Calculated properties

r2SCAN+U+rVV10 gives MgNi$_2$Cl$_6$ (C2/m) a net moment of 0.0 μB/atom.
r²SCAN gives La$_2$Fe$_{25}$P$_{12}$ (Pbam) a net moment of 1.0 μB/atom.
r2SCAN+rVV10 gives PaNCl (Pmmn) a net moment of 0.3 μB/atom.
r2SCAN+U gives Ca$_2$BiMnO$_6$ (C2/m) a net moment of 0.0 μB/atom.
r²SCAN predicts that VCuGe2 (P4/nmm) has a net moment of 0.0 μB/atom.
r²SCAN gives La$_{10}$Ge$_3$Bi$_3$ (P$\bar{6}$2m) a net moment of 0.3 μB/atom.
r2SCAN+rVV10 gives La$_8$SnAs$_5$ (I$\bar{4}$) a net moment of 0.0 μB/atom.
r²SCAN gives Li2CuF5 (C2/c) a net moment of 0.0 μB/atom.
r²SCAN predicts that MnCuZn$_2$ (Fm$\bar{3}$m) has a net moment of 0.9 μB/atom.
r²SCAN predicts that Gd$_3$Ni$_7$B$_2$ (P6$_3$/mmc) has a net moment of 0.6 μB/atom. When it is measured, the saturation moment per atom is 1.74 μB (4.2 K, at 7 T).
r²SCAN gives ScNi$_4$Ir (F$\bar{4}$3m) a net moment of 0.4 μB/atom.
r²SCAN predicts that Ti$_4$FeCo$_3$ (P4/mmm) has a net moment of 0.3 μB/atom.
r²SCAN predicts that YSc$_2$Zr$_2$ (P4/mbm) has a net moment of 0.0 μB/atom.
r²SCAN gives Ti$_4$NbBi$_4$ (I4/m) a net moment of 0.2 μB/atom.
r2SCAN+U gives Cu$_5$Zn$_4$Te$_3$O$_{18}$ (C2/c) a net moment of 0.0 μB/atom.
r²SCAN gives Eu4LuSn3S12 (Pmc21) a net moment of 0.7 μB/atom.
r²SCAN gives La$_3$NiRu (Pmmn) a net moment of 0.1 μB/atom.
r²SCAN gives Mn$_{12}$SiP$_3$ (P1) a net moment of 0.0 μB/atom.
r²SCAN gives Hf2CrGe2 (P4/mbm) a net moment of 0.0 μB/atom.
r²SCAN gives ZrCoSi (Cmcm) a net moment of 0.0 μB/atom.
r2SCAN+rVV10 gives SrLa$_2$P (R$\bar{3}$m) a net moment of 0.0 μB/atom.
r2SCAN+rVV10 gives AcIn2PuTe4 (P2/m) a net moment of 0.0 μB/atom.
r2SCAN+rVV10 gives Cs2Hg2UCl6 (C2/m) a net moment of 0.2 μB/atom.
r2SCAN+rVV10 gives Ag2TiV2Te6 (C2/m) a net moment of 0.4 μB/atom.